First-principles data

## Ti13Nb3 [Amm2], Hf dopant on a Ti site (HfTi) (site 1 of 7), 1 in 26
vdW-DF2 results
remark: doubtful: it includes the strain energy of another functional's geometry
ΔE_sub: 0.18 eV

## AlB2-type MoB2, Sb dopant on a Mo site (SbMo), 1 in 18
PBEsol results
ΔE_sub: 6.03 eV

## Rb2BaO2 [C2/m], Na dopant on a Ba site (NaBa), 1 in 7
HSE06 results
remark: doubtful: it includes the strain energy of another functional's geometry
ΔE_sub: 4.61 eV

## O1-NiO2 [P-3m1], Au dopant on a Ni site (AuNi), 1 in 9
HSE06+D3(BJ) results
remark: doubtful: it includes the strain energy of another functional's geometry
ΔE_sub: 4.88 eV